Computed values

GGA-PBE gives Si2CGe in P-4m2 a density of states within about 0.2 eV of the Fermi level of 0.200 states/eV per atom and a mean Fermi velocity of 4.830 10⁵ m/s. LAK gives Li2PdAl in No. 216 a density of states within about 0.2 eV of the Fermi level of 0.353 states/eV per atom and a mean Fermi velocity of 9.036 10⁵ m/s. rev-vdW-DF2 gives HfSnS4 in No. 65 (-0.75% [100] uniaxial strain) a density of states within about 0.2 eV of the Fermi level of 0.075 states/eV per atom. r2SCAN meta-GGA gives Ge2C in No. 164 a density of states within about 0.2 eV of the Fermi level of 0.148 states/eV per atom. r2SCAN meta-GGA gives NiAs-type molybdenum mononitride (remark: doubtful: the k-mesh, or the interpolation on it, may be too coarse) a density of states within about 0.2 eV of the Fermi level of 0.451 states/eV per atom and a mean Fermi velocity of 7.187 10⁵ m/s. GGA-PBEsol gives HfTiGe2 in No. 38 (sheared by +4.5% between the [001] and [100] axes) a density of states within about 0.2 eV of the Fermi level of 0.508 states/eV per atom, a mean Fermi velocity of 3.720 10⁵ m/s, an energy relative to the unstrained cell of 1.097 meV/atom and a shear stress of 0.140 GPa. r²SCAN+rVV10 gives 1T-TiSe2 in P-3m1 (-2.4% biaxial strain in the (0001) plane, other dimensions held) a density of states within about 0.2 eV of the Fermi level of 0.236 states/eV per atom, a mean Fermi velocity of 4.103 10⁵ m/s, an energy relative to the unstrained cell of 13.90 meV/atom and a mean in-plane stress, positive in tension of -3.970 GPa. RPBE gives YMnSi in No. 129 a density of states within about 0.2 eV of the Fermi level of 0.716 states/eV per atom, a spin polarisation near the Fermi level of -45.04 % and a largest spin moment on one atom of 2.001 μB. DFT-LDA gives westerveldite (iron monoarsenide) (pressure: 5 GPa) (remark: doubtful) a density of states within about 0.2 eV of the Fermi level of 0.469 states/eV per atom. optB88-vdW predicts that TaVS5 in No. 107 (pressure: 2 GPa) has a density of states within about 0.2 eV of the Fermi level of 0.585 states/eV per atom. GGA-PBE predicts that In2CuSn in C2/m has a density of states within about 0.2 eV of the Fermi level of 0.387 states/eV per atom and a mean Fermi velocity of 11.16 10⁵ m/s. GGA-PBEsol gives a 2D slab of Mo2TiS3Se3 a density of states within about 0.2 eV of the Fermi level of 0.384 states/eV per atom.